Calculated properties

LDA predicts that the point defect I$_{\mathrm{Se}}$ (site 1 of 3) in ordered In$_{0.25}$Ga$_{0.75}$Se$_{0.75}$S$_{0.25}$ (P3m1, #156) (1 in every 12 substituted) (remark: doubtful: the moment doesn't fit the electron count, so bands are partly filled on this k-mesh) has a net spin magnetization integrated over the cell of 0.556 μ_B and a largest local spin magnetic moment μ$_{spin}$ of 0.038 μ_B.

LDA gives a freestanding sheet of PbZnTe$_{2}$ (P6$_{3}$mc, #186) (2 layers thick) a cleavage energy of 0.2 J m⁻².

LDA (VWN) predicts that a freestanding sheet of TiPBr (Pmmn, #59) (2 layers thick) has a density of states within about 0.2 eV of the Fermi energy of 0.215 states/eV per atom.

PET-MAD-S 1.6 (machine-learned potential) gives the point defect Li$_{\mathrm{i}}^{0}$ in beta-MoSi$_{2}$ (supercell of 27 atoms, under silicon-rich conditions) a formation energy E$_{f}$ of 4.5 eV.